Simulation summary

crystal & symmetry & case & functional & remark & result \\
\hline
gas-phase ion-pair formation e⁻ + SiCl4(NHMe2) → SiCl3(NHMe2)⁺ + Cl⁻ + e⁻ & - & - & B2GP-PLYP-D3(BJ)//ωB97X-D3(BJ) & not checked against measurements & thermochemical threshold at 0 K 5.55 eV \\
aqueous Si(OSiH$_3$)$_2$F-OSiH$_3$ + OH⁻ reaction (Si–O cleavage, SiO$_2$ cluster model) & - & 3 further explicit waters, etchant at 1 mol/L, associative path & r2SCAN-D4/SMD//B3LYP-D4 & this method missed its lab check; the change with temperature is unreliable & log10 of the reaction rate per bond in 1/s from the Eyring equation at 80 °C with 1 M etchant 5.4 \\
amorphous SiO2 with 4.1 OH per nm² & - & reaction O-H* + Ru(EtCp)2 → O-Ru(EtCp)* + EtCpH (Ru(EtCp)2 = bis(ethylcyclopentadienyl)ruthenium) at a full inhibitor layer of 1,3-diisopropylimidazol-2-ylidene (bound by IiPr + H* → C9H17N2*; 0.7 per nm²), 1.45 nm² cell, gas at 10 Pa & transition-state theory on HSE06-D3(BJ)//r2SCAN+rVV10 & not checked against measurements; one patch of a glass that a learned potential made; the slab has a lower form; with estimated vibrations & Arrhenius parameter E$_a$ for the rate constant from the adsorbed state at 250 °C 1.94 eV; lg(k/s⁻¹) for the reaction starting from the adsorbed state, 250 °C -5.3; log10(k$_{rev}$/s⁻¹) at 250 °C 7.0; Arrhenius activation energy for desorption of the gaseous product at 250 °C 1.60 eV; lg(k$_{des}$/s⁻¹) for gaseous product desorption, T = 250 °C 0.1; log10 of forward reaction events per site per second at 250 °C, disregarding the reverse reaction -11.3 \\
β-Si3N4 & P63/m & N on Si's site, net spin 1 μB at charge +2 and 0 μB at charge +1 & HSE06 & a lower electronic state was found; such values missed their lab check & reorganization energy in charge state +1, from the optimized geometry of charge state +2 1.34 eV \\
hydroxyl-covered monoclinic HfO$_2$($\bar{1}$11) with OH densities of 2.3 nm⁻² (terminal) and 2.3 nm⁻² (bridging) & - & O atom (bonded to C and Si, and to Hf of the surface) of intact adsorbed (3-aminopropyl)triethoxysilane, coverage 0.76 per nm² & PBEsol ΔSCF on r2SCAN+rVV10 geometries & not checked against measurements; partly dissociated, with a bond stretched by over 18%; a bond of the surface opens & core-level O 1s binding-energy shift (relative to O bonded to C and Si in gaseous APTES) -0.93 eV \\
Si(110), with one H on each top Si atom & - & etch step (*Si)(*SiH)2SiF + HF(g) + H2O(g) → (*SiH)2SiF2 + *SiH + H2O(g) (HF breaking the Si-Si back bond, with H2O as the proton's relay), 1.25 nm² cell & RPBE//r2SCAN+rVV10 & not checked against measurements & energy of co-adsorption of both molecules prior to reaction (exothermic negative) -0.38 eV; reaction energy ΔE$_r$ (free reactants → free products) -0.65 eV; E(adsorbed products) − E(separated reactants) -0.66 eV; desorption energy of the gas-phase product 0.01 eV \\
amorphous Ta2O5 & - & reaction Ta-O + HF → Ta-F + H-O of one molecule with one Ta-O bond, at one 1.84 Å bond picked as typical, with the attacked Ta bonded to 6 O, and the leaving O to 2 Ta at an angle of 145° to the bond & transition-state theory on r2SCAN+rVV10 & not checked against measurements; a learned potential made the glass; other bonds change too; the attacked bond doesn't fully break; a higher saddle may lie on the way; no tunnelling or back reaction & log10 of the pre-exponential factor in s⁻¹ at 25 °C, including the zero-point contribution 12.9; log10 of the pre-exponential factor in s⁻¹ at 400 °C, including the zero-point contribution 12.4; log10 of the pre-exponential factor in s⁻¹ at 900 °C, including the zero-point contribution 12.2 \\
reaction RhCl(CO)$_2$(g) + Si$_2$H$_6$(g) → Rh(SiH$_3$)(CO)$_2$(g) + SiH$_3$Cl(g) & - & - & r2SCAN-D4//ωB97X-D3(BJ) & not checked against measurements; the saddle lies below the separated products & Δ‡H at 298 K (singlet PES, referenced to separated reactants) -94.7 kJ/mol \\